Crystal & Symmetry & Case & Theory & Remark & top zone-centre optical mode [1/cm] \\
\hline
TiIrCu & Cmcm & at 5 GPa & DFT-PBEsol & without LO-TO splitting & 299 \\